Rb3BAsP in Cc, No. 9 by hybrid DFT (HSE06) → calculated band gap 2.3 eV
Sc3In3TiS8 in R-3m, No. 166 by hybrid DFT (HSE06) → calculated band gap 0.3 eV
La2Tc2O7 in Fd-3m, No. 227 by hybrid DFT (HSE06) → calculated band gap 2.8 eV
Hg2CdGeF6 in C2/m, No. 12 by hybrid DFT (HSE06) → calculated band gap 3.2 eV
CsAcTiS4 in P21/m, No. 11 by hybrid DFT (HSE06) → calculated band gap 3.3 eV
ordered K1.5Na0.5MoO4 in P-3m1, No. 164 by DFT (r2SCAN) → calculated band gap 5.0 eV
VW2Cr3 in P4/mmm by DFT (r2SCAN) → calculated band gap 0.0 eV
Sr2BiGaS5 in Cmc21, No. 36 by hybrid DFT (HSE06) → calculated band gap 2.3 eV